Simulation summary

YCr$_{2}$AlO$_{6}$ (space group R3), R3 order with 62% unlike pairs | hybrid DFT (HSE06) (remark: not the ground state) | magnetic moment 0.60 μB/atom
Pb$_{3}$Sc$_{2}$Cr$_{2}$As$_{2}$O$_{5}$ (space group I4/mmm) | SOGGA | density of states within about 0.4 eV of the Fermi level 0.288 states/eV per atom | largest spin moment on one atom 2.527 μB
Y$_{2}$Pt$_{4}$PbGa (space group P$\bar{3}$m1) | PET-OMat-S (machine-learned potential) | bulk modulus 112 GPa
Ca$_{4}$NiO$_{6}$ (space group R$\bar{3}$c) | DFT (r2SCAN) | electron effective mass 1.75 m_e